First-principles data

formula  system  functional  remark  ¹⁷O QCC (C_Q) [MHz]
amorphous InGaZnO4 quenched at 270 K/ps  O atom (bonded to 1 Ga and 2 Zn at 1.85 to 1.97 Å), defect-free, quenched sample 1  HSE06 on r²SCAN geometries  such values missed their lab check; a learned potential made the glass; the sign means little, as η is near 1  5.49